Calculated properties

crystal; symmetry; method; result
MgSb4Se7; P-3m1; r2SCAN with spin–orbit coupling; r²SCAN bandgap including SOC 0.25 eV
RbKSnSe3; P-1; r2SCAN+rVV10; "minimum Sn–Se interatomic distance 2.47 angstrom; minimum K–Se interatomic distance 3.28 angstrom; minimum Rb–Se interatomic distance 3.46 angstrom"
CaYCo2Si4; Amm2; r2SCAN; theoretical energy gap 0.00 eV
Sn8Sb4Te3; C2/m; r2SCAN+rVV10; "per-atom electron population of the occupied Sb(5p) states 3.4; band center ε_5p − E_F of occupied Sb states -3.03 eV; per-atom electron population of the occupied Te(5s) states 1.8; band center ε_5s − E_F of occupied Te states -11.72 eV; per-atom electron population of the occupied Te(5p) states 4.2; band center ε_5p − E_F of occupied Te states -3.35 eV"
V2Ru5Si; Pbam; r2SCAN; "elastic stiffness C44 173 GPa; elastic stiffness C55 169 GPa; elastic stiffness C66 110 GPa"
La3SnN2; Pmmn; r2SCAN+rVV10; "average La Bader charge 1.66 e; average Sn Bader charge -1.53 e; average N Bader charge -1.72 e"
Ti2Rh5As; Pbam; HSE06; theoretical energy gap 0.00 eV
EuBr3·6H2O; P2/c; r2SCAN+rVV10; "per-atom electron population of the occupied Eu(5d) states 1.1; VBM-referenced center of mass of the occupied Eu 5d partial DOS -3.01 eV; per-atom electron population of the occupied Eu(4f) states 6.2; VBM-referenced center of mass of the occupied Eu 4f partial DOS -1.09 eV; per-atom electron population of the occupied O(2p) states 4.9; VBM-referenced center of mass of the occupied O 2p partial DOS -4.15 eV"
AgAlCr4Se8; F-43m; r2SCAN; "magnetic moment at the Ag site -0.04 Bohr magnetons; magnetic moment at the Cr site 2.93 Bohr magnetons"
FeIr6Ga5; Immm; r2SCAN; formation energy per atom -0.40 eV atom⁻¹
Rb6InP3; P1; r2SCAN+rVV10; "m_h* (8° from b) 8.5 m_0; m_h at 9° to the (100) plane normal 12 m_0; hole effective mass at 6 degrees from the direction perpendicular to the ab plane 19 m_0"
LaRuGe2Si; I4mm; r2SCAN; "imaginary part of the interband dielectric function at 0.5 eV 14; imaginary part of the interband dielectric function at 0.75 eV 18; imaginary part of the interband dielectric function at 1 eV 32; imaginary part of the interband dielectric function at 1.25 eV 27; imaginary part of the interband dielectric function at 1.5 eV 33; imaginary part of the interband dielectric function at 2 eV 24"
PbLuCuSeS2; Cmcm; r2SCAN; cell volume per atom 22.2 Å³/atom
PaPdPN; P4/nmm; r2SCAN; "plasma energy ħω_p 2.56 eV; square root of the mean-square Fermi velocity 2.08 ×10⁵ m/s; ρ_0 × λ 16.9 ×10⁻¹⁶ Ω m²; smallest intraband plasma frequency 1.37 eV; largest principal value of ω_p 2.98 eV; resistivity–mean free path product along the best axis 12.4 ×10⁻¹⁶ Ω m²"
Cu6AuZn; P-6m2; r2SCAN; "CIE L* 88; CIE a* 0.00; b* 7; C* value in CIELAB color space 7"
MnFe3(PO4)4; Pm; r2SCAN+U; "energy above the convex hull 7 meV/atom; calculated density 3.64 g cm⁻³"